First-principles data

the homogeneous gas-phase silylation step ScBr<sub>3</sub> + Si<sub>2</sub>Cl<sub>6</sub> → Sc(SiCl<sub>3</sub>)Br<sub>2</sub> + SiBrCl<sub>3</sub> was studied in ωB97X-D3(BJ), where its length of the reacting Sc–Br bond in the first reactant equals 2.41 angstrom, its Sc-Br Mayer BO (reacting bond, reactant 1) equals 1.12, its q(Sc) (Hirshfeld, reactant 1) equals 0.59 e, its Si–Si distance of the second reactant's reacting bond equals 2.31 angstrom, its Mayer bond order of the reacting Si–Si bond in the second reactant equals 0.90 and its net atomic charge of the reacting Si in reactant 2 by Hirshfeld partitioning equals 0.24 e.